{"formula": "near-interface N dangling bond with three Ga back bonds for Si₃N₄ on polar-oriented Al₀.₂₅Ga₀.₇₅N", "case": "0.9 Å into the Al0.25Ga0.75N from interface 2, the N face, (000-1), of Al0.25Ga0.75N against Si3N4, total charge +1, reaction: N-H + H on an anion → bare N + H2", "xc": "HSE06", "remark": "one path at one site in one model; not checked against measurements", "initial state (IS) energy with the zero set at the noninteracting neutral dangling bond, gas-phase H₂ and Al₀.₂₅Ga₀.₇₅N valence-band-edge hole [eV]": -5.59}